Calculated properties

1. Zr$_{2}$RhAu$_{6}$(010) surface (space group C2/m), thickness t = 7.7 Å: DFT (r2SCAN) mean nearest-neighbor separation 2.703 Å, film thickness (nucleus to nucleus) 6.132 Å, shortest nearest-neighbor distance 2.508 Å
2. CuSO$_{4}$ (space group P2$_{1}$/m), ultrathin sheet, 2 layers thick: r2SCAN+D3(BJ) (remark: not the ground state) mean nearest-neighbor separation 1.565 Å, distance between the outermost atomic planes 7.690 Å, average interlayer spacing 4.708 Å
3. Y$_{6}$In$_{2}$C(111) surface (space group Fm$\bar{3}$m), thickness t = 5.6 Å: DFT (r2SCAN) mean nearest-neighbor separation 2.625 Å, film thickness (nucleus to nucleus) 2.905 Å, shortest nearest-neighbor distance 2.422 Å
4. Sc$_{4}$InGaN$_{2}$(11$\bar{2}$0) surface (space group P$\bar{6}$m2), thickness t = 8.0 Å: DFT (r2SCAN) mean nearest-neighbor separation 2.309 Å, film thickness (nucleus to nucleus) 6.454 Å, shortest nearest-neighbor distance 2.051 Å